According to r2SCAN+U+rVV10, TlFe2PdCl8 in C2/m has a density of states effective mass of holes of 2.8 m₀, a N_v at 300 K of 1.2e+20 per cm³ and an energy offset ΔE to the next same-spin valence band of 0.40 eV.
At the r2SCAN+rVV10 level, C24H16Cd2N18 in P-1 shows a density of states effective mass of holes of 13 m₀, a N_v at 300 K of 1.2e+21 per cm³ and an energy separation between the two highest valence bands of 0.03 eV.